{"formula": "bare a-InGaZnO₄", "case": "surface Ga atom (bonded to 3 O, and to N of the adsorbate; 1.9 Å below the adsorbate-free surface's top heavy atom) beside reacted Ti(NMe2)4 (split into C6H18N3Ti (on O and Zn) and C2H6N (on Ga)), adsorbate coverage of 0.86 per nm²", "xc": "PBEsol ΔSCF on r2SCAN+rVV10 geometries", "remark": "its lab check passed, but had no case like this; one small patch, and a learned potential made the glass; other products may be lower", "XPS chemical shift of Ga 2p3/2 from the substrate component [eV]": -0.22}
{"formula": "clean (110)-oriented GaAs surface", "case": "Ga atom (in C2H6Ga; bonded to 2 C, and to As of the surface) of reacted GaMe3 (split into C2H6Ga (on As) and CH3 (on Ga)), adsorbate coverage of 0.74 per nm²", "xc": "HSE06 ΔSCF on r2SCAN+rVV10 geometries", "remark": "its lab check passed, but had no case like this; other products may be lower", "XPS chemical shift of Ga 2p3/2 from the substrate component [eV]": 0.58}
{"formula": "clean (101̄0)-oriented GaN surface", "case": "surface Ga atom (bonded to 3 N, and to N of the adsorbate; level with the adsorbate-free surface's top heavy atom; Ga-N 1.92 to 1.95 Å, Ga-adsorbate N 2.02 Å; one of 2 alike) beside the adsorbed product of the step Hf(NMe2)4 → Hf(NMe2)3* + NMe2*, adsorbate coverage of 1.01 per nm²", "xc": "r2SCAN ΔSCF on r2SCAN+rVV10 geometries", "remark": "its lab check passed, but had no case like this; the product may have lower forms", "XPS chemical shift of Ga 2p3/2 from the substrate component [eV]": 0.52, "initial-state term of ΔEB(Ga 2p3/2) relative to the substrate line [eV]": 0.50, "screening component of the substrate-referenced gallium 2p3/2 binding-energy shift [eV]": 0.02}
{"formula": "α-cristobalite SiO2(101) with 4.9 single silanols per nm²", "case": "Ga atom (bonded to 3 F, and to O of the surface) of intact adsorbed GaF3, coverage 0.61 per nm²", "xc": "PBEsol ΔSCF on r2SCAN+rVV10 geometries", "remark": "not checked against measurements", "Ga 2p3/2 core-level shift with respect to Ga bound to 3 F atoms in gaseous GaF₃ [eV]": -2.26}
{"formula": "β-Si3N4(0001) with 6.0 NH2 and 6.0 NH per nm²", "case": "Ga atom (bonded to 3 C, and to N of the surface) of intact adsorbed GaEt3, coverage 0.67 per nm²", "xc": "r2SCAN ΔSCF on r2SCAN+rVV10 geometries", "remark": "not checked against measurements", "core-level Ga 2p3/2 binding-energy shift (relative to Ga bonded to 3 C in gaseous GaEt3) [eV]": -2.93, "initial-state part of the Ga 2p3/2 shift (relative to Ga bonded to 3 C in gaseous GaEt3) [eV]": -1.88, "final-state (screening) part of the Ga 2p3/2 shift (relative to Ga bonded to 3 C in gaseous GaEt3) [eV]": -1.05}